Simulation summary

With r²SCAN+rVV10, we obtain for the Cu(111)/wz-Al0.67Sc0.33N(0001)/Cu(111) heterostructure under short-circuit conditions (8 cation planes thick, ordered alloy with zigzag chains of the rarer cation, fcc Cu strained to fit the film, abrupt single-domain model, at the interface that the polarization points away from) (remark: not checked against measurements) an areal number density of film N to electrode Cu contacts of 14.5 per nm², a minimum distance between N in the film and Cu in the electrode of 1.95 Å, a ⟨d⟩ of N(film)–Cu(electrode) contacts of 2.15 Å, an areal number density of film Al to electrode Cu contacts of 15.7 per nm², a minimum distance between Al in the film and Cu in the electrode of 2.66 Å and a ⟨d⟩ of Al(film)–Cu(electrode) contacts of 2.84 Å.
Calculations on the Cu(111)/wz-GaN(0001)/Cu(111) heterostructure under short-circuit conditions (8 cation planes thick, fcc Cu strained to fit the film, abrupt single-domain model, at the interface that the polarization points away from) with r²SCAN+rVV10 (remark: not checked against measurements) yield an areal number density of film N to electrode Cu contacts of 16.3 per nm², a minimum distance between N in the film and Cu in the electrode of 1.98 Å, a ⟨d⟩ of N(film)–Cu(electrode) contacts of 2.14 Å, an areal number density of film Ga to electrode Cu contacts of 21.2 per nm², a minimum distance between Ga in the film and Cu in the electrode of 2.70 Å and a ⟨d⟩ of Ga(film)–Cu(electrode) contacts of 2.86 Å.